First-principles data

With BLYP, we obtain for an AlSb(100) slab [P4_2/mnm] (18.7 Å film) an IP of 4.84 eV. In experiments on AlSb (phase not stated), the ionisation energy is 5.22 eV (photothreshold).
Calculations on a 2D sheet of Ge2I6Sr [C2/m] (1 layer) with vdW-DF2 yield an IP of 6.47 eV.
Calculations on an AgIn2PSe2(100) slab [I-4m2] (8.4 Å film) with DFT-PBEsol yield an IP of 4.60 eV.
With DFT (r2SCAN), we obtain for an As2BaGe(110) slab [I-42d] (10.5 Å film) an IP of 4.15 eV.
With hybrid DFT (HSE06), we obtain for the (010) surface of TlHgCl3 [Pnma] (8.6 Å film) an IP of 7.27 eV.
With HSEsol, we obtain for a BeS2Zn(010) slab [Pmc2_1] (12.5 Å film) an IP of 6.65 eV.
Calculations on a sheet of RhSbS3 [P21/m] (3 layers) with HISS yield an IP of 5.66 eV.
With DFT (LDA), we obtain for a CdK2S4Sn(100) slab [I-4] (10.9 Å film) an IP of 5.56 eV.
With HSE12, we obtain for a 2D sheet of GaGeSbSe [P3m1] (2 layers) (remark: doubtful) an IP of 5.40 eV.
Calculations on a thin film exposing the (010) face of AgNbRb2S4 (about 14 Å thick, with Te for the outermost S) with HISS+SOC yield an IP of 5.44 eV.
Calculations on a sheet of Sb4STe5 [Cm] (3 layers) with r2SCAN+D4 (remark: doubtful) yield an IP of 4.41 eV.
Calculations on an AsLiSSe(010) slab [Cm] (5.3 Å film) with hybrid DFT (HSE06) yield an IP of 5.62 eV.
Calculations on a BeGeN2(010) slab [Pna2_1] (14.8 Å film) with DFT-PBEsol yield an IP of 6.10 eV.
Calculations on a CSi7(100) slab [I-42m] (10.3 Å film) with HISS yield an IP of 5.16 eV.
Calculations on the (010) surface of Ba3NF3 [P21/m] (8.0 Å film) with DFT-PBEsol yield an IP of 2.15 eV.
Calculations on an Ag2HgSe4Si(100) slab [I-42m] (11.7 Å film) with DFT-PBEsol yield an IP of 5.86 eV.
With DFT-PBEsol, we obtain for an ordered Cd0.4Zn0.6Se0.4Te0.6(010) slab [Cm] (4.3 Å film) an IP of 5.49 eV.
With v2-sregTM, we obtain for a (010) film of ScBiS2 (about 7 Å thick ({11-20} on the underlying hexagonal axes)) an IP of 4.05 eV.
Calculations on the (010) surface of CsPdCl3 [Ibam] (13.6 Å film) with DFT (LDA) yield an IP of 5.64 eV.
With HLE16, we obtain for a beta-AlH4Li(001) slab (10.4 Å film) an IP of 7.92 eV.
With HLE17, we obtain for a 2D sheet of MoO11Ta2W [R3m] (1 layer) (remark: doubtful) an IP of 10.86 eV.
With hybrid DFT (HSE06), we obtain for the (100) surface of K2HgGeSe4 [I-42m] (4.0 Å film) an IP of 5.83 eV.
Calculations on the (110) surface of SrTcO3 [C2/m] (10.4 Å film) with hybrid DFT (HSE06) yield an IP of 4.35 eV.
With hybrid DFT (HSE06), we obtain for a Ca4InSb(101) slab [P4/mmm] (4.3 Å film) (remark: doubtful: this k-mesh is coarse for a metal) an IP of 2.55 eV.
With HSE12s, we obtain for a MnSn4Te5(110) slab [I4] (20.7 Å film) (remark: not the ground state) an IP of 4.44 eV.
With SG4, we obtain for a K2NiF4-type Ca2O4Si(100) slab (8.9 Å film) an IP of 3.96 eV.
With r2SCAN-L, we obtain for a Ca2CdO3(10-10) slab [P-3m1] (11.7 Å film) an IP of 3.34 eV.
Calculations on an AsGa5NP3(11-20) slab [R3m] (5.6 Å film) with DFT (LDA) yield an IP of 5.35 eV.
Calculations on a Cs4O4Pt(100) slab [I4/m] (8.5 Å film) with DFT-PBEsol yield an IP of 1.98 eV.
With vdW-DF3-opt2, we obtain for a CLiNS(010) slab [Pnma] (5.4 Å film) (remark: doubtful: the cells may differ in a second way, such as a distortion that only some of them made, so their differences needn't come from the stated change) an IP of 6.63 eV.
With DFT (r2SCAN), we obtain for a BiCaCu(010) slab [Pnma] (9.2 Å film) an IP of 3.62 eV.
With DFT (LDA), we obtain for an Al2InSb3(010) slab [Imm2] (20.0 Å film) an IP of 4.73 eV.